DFT-r2SCAN gives the RbNaTlBi(11-20) surface (space group R3m) (10.6-Å-thick slab) an average nearest-neighbor distance of 3.274 Å, a slab thickness between the outermost nuclei of 8.427 Å and a minimum distance between any two atoms of 3.063 Å.

DFT-HSE06 gives the CaLaPd<sub>4</sub>Ge<sub>2</sub>(11-20) surface (space group P-6m2) (8.7-Å-thick slab) (remark: doubtful: it includes the strain energy of another functional's geometry) a surface formation energy of 1.1 J m⁻².

DFT-r2SCAN predicts that trirutile WV<sub>2</sub>O<sub>6</sub> has an a of 4.621 Å and a c-axis lattice parameter of 8.867 Å. Measurements on it find a = 4.629, c = 8.912 Å (trirutile, X-ray powder diffraction).

DFT-HSE06 predicts that Mn on the Ta site in wolframite-type ScTaO<sub>4</sub> (space group P2/c) (1-in-8 replacement) has a calculated largest gap near E<sub>F</sub> of 2.528 eV, a calculated occupied-unoccupied gap of 0.837 eV, a total spin magnetic moment of the cell of 2 μ_B and a largest atomic spin magnetic moment of 2.471 μ_B.

DFT-PBEsol predicts that PbGeSi<sub>7</sub>C (space group Pm) has an E<sub>mix</sub> (ref. Ge<sub>2</sub>Si<sub>7</sub>C and Pb<sub>2</sub>Si<sub>7</sub>C, both R3m) of -5.400 meV per atom.

DFT-r2SCAN predicts that a film, in (100) orientation, of MgZn<sub>3</sub>O<sub>4</sub> (around 11 angstroms thick, outermost zinc swapped out for copper) (remark: doubtful) has a vacuum work function of 4.9 eV.

PET-OMat-S (machine-learned potential) predicts that the Al<sub>2</sub>BPAs<sub>2</sub>(11-20) surface (space group P3m1) (9.4-Å-thick slab) has a surface formation energy of 0.3 J m⁻².

DFT (LDA) gives HfSnSe2Te2 (space group C2/m) (remark: doubtful: it includes the strain energy of another functional's geometry) a ΔH<sub>f</sub> of -0.6 eV/atom.

DFT-PBEsol gives Ge on the Sb site (site 5 of 7) in In<sub>4</sub>Al<sub>3</sub>Sb<sub>7</sub> (space group Cm) (1-in-21 replacement) (remark: doubtful) an energy of substitution of 0.6 eV.

DFT-r2SCAN predicts that the (100) surface of Ti3Ta (space group Imm2) (7.0 Å film) has a surface formation energy of 2.2 J m⁻².

DFT-PBEsol predicts that a neutral Xe interstitial in TlCrF6 (space group R-3) (32-atom cell) has a total spin magnetic moment of the cell of 11.93 μ_B and a largest atomic spin magnetic moment of 2.658 μ_B.

DFT-HSE06 gives a neutral missing Mg atom in MgTiPt<sub>6</sub> (space group P4/mmm) (relative to the pure elements, supercell of 32 atoms) (remark: doubtful: it includes the strain energy of another functional's geometry) a formation enthalpy of 3.9 eV.

DFT-r2SCAN predicts that the (100) surface of NbAu (space group Cmme) (7.2 Å film) has an average nearest-neighbor distance of 2.766 Å, a slab thickness between the outermost nuclei of 6.096 Å and a minimum distance between any two atoms of 2.699 Å.

DFT-HSE06 gives the MgHg<sub>2</sub>SeTe<sub>2</sub>(0 1 0) surface (space group Cm) (4.5-Å-thick slab) an ionization potential (IP) of 5.9 eV.

DFT-PBEsol predicts that the IrCo<sub>2</sub>Ni<sub>2</sub>Al<sub>5</sub>(1 1 0) surface (space group P4mm) (8.2-Å-thick slab) has a surface formation energy of 2.0 J m⁻².

MACE-MPA-0 (machine-learned potential) gives AgSnBi (space group R-3m) an elastic stiffness constant C<sub>44</sub> of 16.59 GPa, a VRH Poisson's ratio of 0.378, a longitudinal sound speed in the polycrystalline material of 2.191 km s⁻¹, a transverse acoustic velocity v<sub>T</sub> in polycrystalline form of 0.972 km s⁻¹ and a θ<sub>D</sub> from the mean sound velocity of 104.9 K.